[r²SCAN] Ta2NbGe6 in C222, Si substituting for Ge (next to 5 Ge, 3 Nb and 2 Ta), 16.7% Si: electronic DOS in a window of about ±0.4 eV centered on the Fermi energy = 0.310 states/eV per atom
[BLYP] ordered Ta₀.₅Nb₀.₅C in P4/mmm, substitutional titanium on the tantalum site (Ti_Ta), 25% Ti-doped: electronic DOS in a window of about ±0.4 eV centered on the Fermi energy = 0.354 states/eV per atom
[RPBE] Ag₃Au₂CuSn₆ in R3̄: electronic DOS in a window of about ±0.4 eV centered on the Fermi energy = 0.364 states/eV per atom
[r2SCAN+SOC] WGeSi in I4mm: electronic DOS in a window of about ±0.4 eV centered on the Fermi energy = 0.155 states/eV per atom
[PBE] Ti₃Sb in Pm3̄n, substitutional cadmium on the antimony site (Cd_Sb), 25% Cd-doped (remark: doubtful: the average over energy may be far from the value at the Fermi level itself, and can even change the other way): electronic DOS in a window of about ±0.4 eV centered on the Fermi energy = 1.409 states/eV per atom
[PBE] RhCo in R-3m, Au substituting for Rh, 1 in 16: electronic DOS in a window of about ±0.4 eV centered on the Fermi energy = 1.359 states/eV per atom, spin polarisation in the vicinity of the Fermi level = -35.14 %, largest local magnetic moment (spin contribution) = 1.962 μB
[r2SCAN+D3(BJ)] L12 ScAl₃: electronic DOS in a window of about ±0.4 eV centered on the Fermi energy = 0.293 states/eV per atom
[r²SCAN] TaNbAl6 in C2/m, Hg substituting for Al (next to 8 Al, 2 Nb and 2 Ta), 1 in 36: electronic DOS in a window of about ±0.4 eV centered on the Fermi energy = 0.165 states/eV per atom